cupric oxide (CuO) (P42/mmc), +3% shear strain between [110] and [001] | MACE-MPA-0 (machine-learned potential) | strain energy Es 0.487 meV per atom | shear stress 0.460 GPa
ordered AlAs0.5P0.5 (P-4m2), -1% uniaxial strain along [110] | GGA-PBE | strain energy Es 0.560 meV per atom | σ (uniaxial, tension positive) -0.773 GPa
silicon (Si) (C2/m), +1.6% biaxial strain in the (001) plane, other dimensions held | GFN1-xTB (tight binding) | strain energy Es 5.445 meV per atom | average in-plane normal stress (+ tensile, − compressive) 2.255 GPa
Cd2HgS3 (I-4m2), +2% biaxial strain in the (001) plane, other dimensions held | Stillinger-Weber (force field) | strain energy Es 8.749 meV per atom | average in-plane normal stress (+ tensile, − compressive) 2.713 GPa
SnCdSSe, isolated sheet, -0.8% biaxial strain in its plane | GGA-PBEsol | strain energy Es 0.788 meV per atom | mean in-plane stress (σxx + σyy)/2 (negative in compression) -0.226 N/m
lead metasilicate (PbSiO3) (Pm-3m), +0.8% biaxial strain in the (111) plane | PET-OMat-S (machine-learned potential) | strain energy Es 2.033 meV per atom | average in-plane normal stress (+ tensile, − compressive) 3.876 GPa
VTi3Si2Ge2 (Pm), -1.2% biaxial strain in the (010) plane | SevenNet-0 (machine-learned potential) | strain energy Es 1.907 meV per atom | average in-plane normal stress (+ tensile, − compressive) -1.740 GPa
BiCuSeO (P4/nmm), -1% biaxial strain in the (110) plane | PET-OMat-S (machine-learned potential) | strain energy Es 1.329 meV per atom | average in-plane normal stress (+ tensile, − compressive) -1.228 GPa